Computed values

r2SCAN+SOC run on Sn₃Ru₂La₃ (C2/m, #12) finished: density of states within about 0.2 eV of the Fermi level = 0.551 states/eV per atom